At the MACE-MPA-0+D3(BJ) (machine-learned potential) level, Ca2Al2Se5 (P-3m1) (+1.5% biaxial strain in the (0001) plane) (remark: without LO-TO splitting) shows a top optical phonon of 437 cm-1.